Computed values

- Mg3Al4 in R-3m: r2SCAN unscreened plasma frequency 7.56 eV, root-mean-square Fermi velocity 11.5 ×10⁵ m/s, ρ0λ product 10.3 ×10⁻¹⁶ Ω m², lowest free-carrier plasma energy 6.75 eV, maximum Drude plasma frequency 7.93 eV, ρλ along the most favorable axis 9.53 ×10⁻¹⁶ Ω m²
- Mg8PtBi2 in C2/m: r2SCAN unscreened plasma frequency 3.63 eV, root-mean-square Fermi velocity 6.79 ×10⁵ m/s, ρ0λ product 26.6 ×10⁻¹⁶ Ω m², lowest free-carrier plasma energy 2.47 eV, maximum Drude plasma frequency 4.20 eV, ρλ along the most favorable axis 19.8 ×10⁻¹⁶ Ω m²
- HfTaCu in P4/nmm: r2SCAN unscreened plasma frequency 5.13 eV, root-mean-square Fermi velocity 4.70 ×10⁵ m/s, ρ0λ product 9.06 ×10⁻¹⁶ Ω m², lowest free-carrier plasma energy 3.27 eV, maximum Drude plasma frequency 5.85 eV, ρλ along the most favorable axis 6.96 ×10⁻¹⁶ Ω m²
- CeYb(PO4)2 in C2: r2SCAN+U unscreened plasma frequency 0.07 eV, root-mean-square Fermi velocity 0.05 ×10⁵ m/s, ρ0λ product 578 ×10⁻¹⁶ Ω m², lowest free-carrier plasma energy 0.04 eV, maximum Drude plasma frequency 0.08 eV, ρλ along the most favorable axis 435 ×10⁻¹⁶ Ω m²
- HfRhPtIn in I-4m2: r2SCAN unscreened plasma frequency 2.27 eV, root-mean-square Fermi velocity 4.26 ×10⁵ m/s, ρ0λ product 44.5 ×10⁻¹⁶ Ω m², lowest free-carrier plasma energy 1.94 eV, maximum Drude plasma frequency 2.82 eV, ρλ along the most favorable axis 31.1 ×10⁻¹⁶ Ω m²
- CaAuGa in Imm2: r2SCAN unscreened plasma frequency 4.05 eV, root-mean-square Fermi velocity 5.41 ×10⁵ m/s, ρ0λ product 19.0 ×10⁻¹⁶ Ω m², lowest free-carrier plasma energy 2.55 eV, maximum Drude plasma frequency 5.22 eV, ρλ along the most favorable axis 13.0 ×10⁻¹⁶ Ω m²
- ScCoAl in P-62m: r2SCAN unscreened plasma frequency 2.42 eV, root-mean-square Fermi velocity 2.56 ×10⁵ m/s, ρ0λ product 22.3 ×10⁻¹⁶ Ω m², lowest free-carrier plasma energy 1.98 eV, maximum Drude plasma frequency 3.12 eV, ρλ along the most favorable axis 13.6 ×10⁻¹⁶ Ω m²
- Ba4Sc3UO12 in Im-3m: r2SCAN unscreened plasma frequency 0.68 eV, root-mean-square Fermi velocity 0.55 ×10⁵ m/s, ρ0λ product 63.6 ×10⁻¹⁶ Ω m², spin polarization P of the electric current -100 %
- Zr6PdGe2 in P-62m: r2SCAN unscreened plasma frequency 2.94 eV, root-mean-square Fermi velocity 2.78 ×10⁵ m/s, ρ0λ product 17.0 ×10⁻¹⁶ Ω m², lowest free-carrier plasma energy 1.90 eV, maximum Drude plasma frequency 4.33 eV, ρλ along the most favorable axis 8.34 ×10⁻¹⁶ Ω m²
- La2PdPt4Ga3 in P-4m2: r2SCAN unscreened plasma frequency 3.55 eV, root-mean-square Fermi velocity 4.98 ×10⁵ m/s, ρ0λ product 20.4 ×10⁻¹⁶ Ω m², lowest free-carrier plasma energy 3.00 eV, maximum Drude plasma frequency 3.80 eV, ρλ along the most favorable axis 17.4 ×10⁻¹⁶ Ω m²
- Na4Ce3MnSe8 in R-3m: r2SCAN+rVV10 unscreened plasma frequency 0.12 eV, root-mean-square Fermi velocity 0.10 ×10⁵ m/s, ρ0λ product 453 ×10⁻¹⁶ Ω m², lowest free-carrier plasma energy 0.03 eV, maximum Drude plasma frequency 0.15 eV, ρλ along the most favorable axis 317 ×10⁻¹⁶ Ω m²
- Y6Cu5Zn in Cmmm: r2SCAN unscreened plasma frequency 4.26 eV, root-mean-square Fermi velocity 5.29 ×10⁵ m/s, ρ0λ product 14.9 ×10⁻¹⁶ Ω m², lowest free-carrier plasma energy 4.08 eV, maximum Drude plasma frequency 4.41 eV, ρλ along the most favorable axis 14.0 ×10⁻¹⁶ Ω m²
- Sc4FePd3 in P4/mmm: r2SCAN unscreened plasma frequency 5.29 eV, root-mean-square Fermi velocity 5.21 ×10⁵ m/s, ρ0λ product 10.4 ×10⁻¹⁶ Ω m², lowest free-carrier plasma energy 4.65 eV, maximum Drude plasma frequency 5.58 eV, ρλ along the most favorable axis 8.72 ×10⁻¹⁶ Ω m²
- TiNb6Au in Amm2: r2SCAN unscreened plasma frequency 5.20 eV, root-mean-square Fermi velocity 4.93 ×10⁵ m/s, ρ0λ product 9.39 ×10⁻¹⁶ Ω m², lowest free-carrier plasma energy 5.10 eV, maximum Drude plasma frequency 5.25 eV, ρλ along the most favorable axis 8.91 ×10⁻¹⁶ Ω m²
- Ta14Ni in P4_2/mnm: r2SCAN unscreened plasma frequency 1.89 eV, root-mean-square Fermi velocity 1.75 ×10⁵ m/s, ρ0λ product 26.2 ×10⁻¹⁶ Ω m², lowest free-carrier plasma energy 1.72 eV, maximum Drude plasma frequency 1.96 eV, ρλ along the most favorable axis 24.7 ×10⁻¹⁶ Ω m²
- MgRuCuZn in Pmmm: r2SCAN unscreened plasma frequency 4.67 eV, root-mean-square Fermi velocity 5.27 ×10⁵ m/s, ρ0λ product 12.8 ×10⁻¹⁶ Ω m², lowest free-carrier plasma energy 3.34 eV, maximum Drude plasma frequency 5.60 eV, ρλ along the most favorable axis 9.77 ×10⁻¹⁶ Ω m²
- Sc2Ni in Fd-3m: r2SCAN unscreened plasma frequency 1.25 eV, root-mean-square Fermi velocity 1.08 ×10⁵ m/s, ρ0λ product 37.9 ×10⁻¹⁶ Ω m²
- La4CoRu3Si4 in P-4m2: r2SCAN unscreened plasma frequency 2.60 eV, root-mean-square Fermi velocity 2.93 ×10⁵ m/s, ρ0λ product 23.1 ×10⁻¹⁶ Ω m², lowest free-carrier plasma energy 2.45 eV, maximum Drude plasma frequency 2.87 eV, ρλ along the most favorable axis 19.7 ×10⁻¹⁶ Ω m²
- NaPb3 in Pm-3m: r2SCAN unscreened plasma frequency 7.16 eV, root-mean-square Fermi velocity 10.1 ×10⁵ m/s, ρ0λ product 10.5 ×10⁻¹⁶ Ω m²
- indium monofluoride in Pnma: r2SCAN+rVV10 unscreened plasma frequency 1.86 eV, root-mean-square Fermi velocity 5.83 ×10⁵ m/s, ρ0λ product 92.9 ×10⁻¹⁶ Ω m², lowest free-carrier plasma energy 1.09 eV, maximum Drude plasma frequency 2.23 eV, ρλ along the most favorable axis 71.1 ×10⁻¹⁶ Ω m²
- La2YPd2 in P4/mbm: r2SCAN unscreened plasma frequency 2.66 eV, root-mean-square Fermi velocity 2.68 ×10⁵ m/s, ρ0λ product 20.7 ×10⁻¹⁶ Ω m², lowest free-carrier plasma energy 2.43 eV, maximum Drude plasma frequency 3.05 eV, ρλ along the most favorable axis 16.5 ×10⁻¹⁶ Ω m²
- Ru4Ga3B2 in P4/mmm: r2SCAN unscreened plasma frequency 3.36 eV, root-mean-square Fermi velocity 4.39 ×10⁵ m/s, ρ0λ product 21.1 ×10⁻¹⁶ Ω m², lowest free-carrier plasma energy 2.73 eV, maximum Drude plasma frequency 4.34 eV, ρλ along the most favorable axis 12.6 ×10⁻¹⁶ Ω m²
- Y2RuAuGa4 in Amm2: r2SCAN unscreened plasma frequency 3.63 eV, root-mean-square Fermi velocity 4.18 ×10⁵ m/s, ρ0λ product 16.6 ×10⁻¹⁶ Ω m², lowest free-carrier plasma energy 2.73 eV, maximum Drude plasma frequency 4.53 eV, ρλ along the most favorable axis 10.8 ×10⁻¹⁶ Ω m²
- CoRhIr in P3m1: r2SCAN unscreened plasma frequency 6.33 eV, root-mean-square Fermi velocity 3.98 ×10⁵ m/s, ρ0λ product 5.89 ×10⁻¹⁶ Ω m², lowest free-carrier plasma energy 3.69 eV, maximum Drude plasma frequency 7.30 eV, ρλ along the most favorable axis 4.70 ×10⁻¹⁶ Ω m²